Computed values

HSE06 run on wurtzite GaN, Vac(Ga)-Cd(Ga) pair (remark: Cd_Ga–v_Ga(-4) may not be converged; Cd_Ga–v_Ga can rearrange into a lower defect) finished: binding energy (positive if they attract) (Cd_Ga(-1) + v_Ga(-3) → Cd_Ga–v_Ga(-4)) = -1.37 eV
HSE06 run on monoclinic ZrO2 (space group P2_1/c, No. 14), H(i)-Mg(Zr) pair (remark: the host may rearrange around Mg_Zr–H_i(+1); the host may rearrange around Mg_Zr(+2)) finished: binding energy (positive if they attract) (Fermi level at the host's own trapped hole's level) = -0.11 eV
r²SCAN run on c-Si, N(Si)-Al(Si) pair finished: binding energy (positive if they attract) (Al_Si(-1) + N_Si(+1) → Al_Si–N_Si(0)) = 1.58 eV, binding energy (positive if they attract) (Al_Si(-1) + N_Si(0) → Al_Si–N_Si(-1)) = 1.02 eV
HSE06 run on alpha-quartz SiO2 (space group P3_221, No. 154), K(i)-C(O) pair finished: binding energy (positive if they attract) (Fermi level at mid-gap) = 0.71 eV, binding energy (positive if they attract) (between neutral defects) = 4.29 eV